Computed values

GaHf2Zn2 [Cmmm], (110)-oriented surface, 8.0 Å thick by LDA → D(E) averaged from about 0.2 eV below to about 0.2 eV above EF 0.869 states/eV per atom
ReS4Sn [Pmma], free-standing 2D crystal, 2 layers thick by LDA → D(E) averaged from about 0.2 eV below to about 0.2 eV above EF 0.405 states/eV per atom
BP2Ru3Sc3 [P-62m] by r2SCAN → D(E) averaged from about 0.2 eV below to about 0.2 eV above EF 0.204 states/eV per atom
Nb5Ni [Cmmm], (010)-oriented surface, 13.2 Å thick by HSE06 → D(E) averaged from about 0.2 eV below to about 0.2 eV above EF 0.915 states/eV per atom
ordered Mg0.5Zn0.5Hf0.5Zr0.5 [P4mm], (110)-oriented surface, 4.4 Å thick by HSE06 → D(E) averaged from about 0.2 eV below to about 0.2 eV above EF 0.950 states/eV per atom
Ga2NY4, film, in (001) orientation,, around 15 Å in thickness, indices relative to the ordered structure's axes, outermost Y exchanged for Sc by r2SCAN → D(E) averaged from about 0.2 eV below to about 0.2 eV above EF 0.553 states/eV per atom
CrRu3 [Imm2], (100)-oriented surface, 5.3 Å thick by PBEsol → D(E) averaged from about 0.2 eV below to about 0.2 eV above EF 1.344 states/eV per atom
Mo2Ta5 [I4/mmm] by HSEsol → D(E) averaged from about 0.2 eV below to about 0.2 eV above EF 0.867 states/eV per atom
Ta2TiW8, film, in (001) orientation,, around 14 Å in thickness, indices relative to the ordered structure's axes, outermost W exchanged for Nb by HSE06 → D(E) averaged from about 0.2 eV below to about 0.2 eV above EF 0.552 states/eV per atom
IrNiScTi [F-43m], (110)-oriented surface, 6.6 Å thick by PBEsol → D(E) averaged from about 0.2 eV below to about 0.2 eV above EF 0.869 states/eV per atom
CrIr5 [Cmmm], (010)-oriented surface, 11.4 Å thick by HSE12 → D(E) averaged from about 0.2 eV below to about 0.2 eV above EF 0.553 states/eV per atom, spin polarisation of the electronic states near the Fermi level 22.46 %, highest spin moment of any atom 2.940 Bohr magnetons
Mo2V7 [C2/m], (100)-oriented surface, 4.5 Å thick by r2SCAN+D3(BJ)-ATM → D(E) averaged from about 0.2 eV below to about 0.2 eV above EF 1.023 states/eV per atom